## Na3O(NO2) (Amm2, no. 38)
r2SCAN meta-GGA results
density: 2.34 g/cm³
formation energy ΔEcp relative to the most competing phases: 55 meV per atom
cohesive energy: 3.45 eV atom⁻¹
experiment: Na3O(NO2) (anti-perovskite type, Pm-3m): density 2.2 g/cm³ (measured density)

## Mg2SbI (P-3m1, no. 164)
HSE06 hybrid DFT results
calculated band gap: 1.68 eV

## potassium nickel aluminum oxide (KNi2AlO6) (P-31m, no. 162)
HSE06 hybrid DFT results
HSE06 bulk modulus: 74 GPa
HSE06 shear modulus G: 37 GPa
Young's modulus calculated with HSE06: 95 GPa

## Y2AuIn intermetallic (P4/mmm, no. 123)
DFT (PBE) results
density: 8.07 g/cm³
cohesive energy: 4.13 eV atom⁻¹
electronic DOS g(EF): 0.65 per eV per atom